Computed values

Crystal & Space group & Case & Functional & Remark & Result \\
\hline
Bi2OSe2 & P4/nmm & O migration by the vacancy mechanism, charge: -2, path: the easiest & r²SCAN+rVV10 on a learned potential's paths & - & E$_m$ 0.46 eV \\
HfZrO4 & Pc & Al on Hf's site next to Al on Zr's site, an ordered alloy & HSE06 hybrid DFT & - & binding energy (Fermi level in the middle of the gap, > 0 is attractive) 0.19 eV; binding energy (Fermi level at the conduction band minimum, > 0 is attractive) 0.19 eV \\
Sr$_6$ZrO$_8$ & Fm$\bar{3}$m, no. 225 & N$_\text{O}$, Wyckoff position 24e at (0.21, 0, 0) & r²SCAN with HSE06 band edges & further charges may be stable & ZPL (e⁻ capture at q = 0) 2.87 eV; reorganization energy for electron capture by the q = 0 defect 1.10 eV; mean phonon energy ħω for electron capture at q = 0 46 meV; lower bound on the HR factor for electron capture at charge 0 24.1; classical NMP barrier (e⁻ capture, initial charge state 0) 0.71 eV; photoluminescence peak energy for radiative recombination of a conduction-band electron with the defect in charge state 0 1.77 eV \\
Sc$_4$Pd$_3$Cu (001) surface & P4/mmm, no. 123 & Pd-terminated, with Sc and Cu beneath & r2SCAN meta-GGA & - & workfunction 4.26 eV \\
Sc$_2$SeS$_2$ & Immm, no. 71 & S$_\text{i}$ & r²SCAN with HSE06 band edges & - & unpaired electron number in the q = +1 state 1; unpaired electron number in the q = 0 state 0.00; unpaired electron number in the q = -1 state 1 \\
Ba$_3$Si$_4$ (100) surface & P4$_2$/mnm, no. 136 & terminated by half a plane of Ba, with Si beneath & r2SCAN meta-GGA & The ionisation energy lies outside the usual range, so it may be wrong & outward displacement of the outermost Ba atoms relative to the slab centre -0.24 Å \\
CaZrV$_2$O$_8$ & I$\bar{4}$m2, no. 119 & vanadium on the Zr site & HSE06 hybrid DFT & - & E(+1/0) - E$_{VBM}$ 1.15 eV; E$_{CBM}$ - E(+1/0) 2.83 eV; E(0/-1) - E$_{VBM}$ 2.00 eV; E$_{CBM}$ - E(0/-1) 1.98 eV \\
CH$_3$KO$_4$S & P2$_1$/c, no. 14 & - & r²SCAN+rVV10 & - & computed monolayer band gap 5.71 eV; computed minimum vertical band gap of the free-standing layer 5.78 eV \\
Nb3AsTe3 & P63/m & (11-20) surface, ending in Te (out of NbTe2) over Nb & r2SCAN meta-GGA & - & workfunction 4.71 eV \\
alpha-quartz SiO$_2$ & P3$_2$21, no. 154 & Ge$_\text{Si}$-S$_\text{O}$ complex & HSE06 hybrid DFT & the host may rearrange around Ge_Si–S_O(-2); shallow levels aren't counted & lowest stable charge state q$_{min}$ -2 e \\
La$_2$AgF$_8$ (110) surface & C2/m, no. 12 & F-terminated, with Ag beneath, from the bulk band edges & r2SCAN meta-GGA & - & ionisation energy 7.27 eV \\
ordered MgSe$_{0.8}$S$_{0.2}$ & Immm, no. 71 & Tb$_\text{Mg}$, Wyckoff 4i, at 0 0 0.41 in direct coordinates & r²SCAN with HSE06 band edges & 4f levels left out & E(+1/0) - E$_{VBM}$ 2.68 eV; E$_{CBM}$ - E(+1/0) 0.01 eV \\
low-temperature Ru$_2$Ge$_3$ & - & B$_\text{Ge}$, Wyckoff position 8d at (0.17, 0.07, 0.59) & HSE06 hybrid DFT & - & E(0/-1) - E$_{VBM}$ 0.00 eV; E$_{CBM}$ - E(0/-1) 0.87 eV \\
CdTe & - & F migration by the interstitial mechanism, zinc-blende, charge -1 & r2SCAN meta-GGA & this method missed its lab check & ΔE$_m$ for three-dimensional migration 0.98 eV \\
La$_6$As$_3$PS$_2$ (100) surface & C2/m, no. 12 & La$_2$AsS-terminated, with La$_2$AsP beneath & r²SCAN+rVV10 & - & workfunction 2.76 eV \\
ThCr2Si2-type BaRu$_2$As$_2$ & - & dilute Al impurity & r2SCAN meta-GGA & it replaces As & solution enthalpy at the solid solubility limit 1.46 eV; volume change 2.7 Å³ per solute atom \\
Ca$_2$B$_6$O$_{11}$ & P2$_1$/c, no. 14 & O$_\text{i}$ & r²SCAN with HSE06 band edges & further charges may be stable & unpaired electron number in the q = 0 state 0.00; unpaired electron number in the q = -1 state 1; unpaired electron number in the q = -2 state 0.00 \\
Ba$_2$MgSeO$_6$ (100) surface & Fm$\bar{3}$m, no. 225 & O-terminated, with 2 Ba beneath, from the bulk band edges & r2SCAN meta-GGA & - & ionisation energy 3.66 eV \\
PbTi3O7 & P21/m & O vacancy, site 2e at 0.83 0.25 0.94 & HSE06 hybrid DFT & further charges may be stable & E(+2/0) - E$_{VBM}$ 2.64 eV; E$_{CBM}$ - E(+2/0) 0.67 eV \\
Ge$_2$MoO$_6$ (110) surface & C2/c, no. 15 & Ge-terminated, with 3 O beneath & r²SCAN+U & - & site-projected magnetic moment of the outermost Mo atoms 0.41 Bohr magnetons \\
Ba$_2$Pd(PO$_4$)$_2$ (11$\bar{1}$) surface & C2/m, no. 12 & O-terminated, with P, O, O, O and Ba beneath, from the bulk band edges & r2SCAN meta-GGA & - & ionisation energy 8.10 eV \\
Ba2SrO3 & P-3m1 & (10-11) surface, ending in half a plane of O over Ba, O and Sr, from the bulk band edges & HSE06 hybrid DFT & - & ionisation energy 4.22 eV \\
AgC$_2$S$_2$O$_6$F$_6$ & P$\bar{1}$, no. 2 & - & r²SCAN+rVV10 & - & computed E$_{gap}$ 0.79 eV \\
V3Co20B6 & Fm-3m & (111) surface, ending in 3 Co over 3 Co and 3 B & r2SCAN meta-GGA & - & site-projected magnetic moment of the outermost Co atoms 1.72 Bohr magnetons; site-projected magnetic moment of the outermost V atoms 0.60 Bohr magnetons \\